{"compound": "rutile SnO2(110), hydroxylated with 4.7 terminal OH/nm² and 4.7 bridging OH/nm²", "system": "reaction OH* + HCOOH → O2CH* + H2O (surface group's replacement), lateral cell area of 1.29 nm²", "method": "r2SCAN+rVV10", "remark": "sensitive to the slab's thickness", "Sn-O internuclear distance across the new bond in the optimized product structure [Å]": 2.06}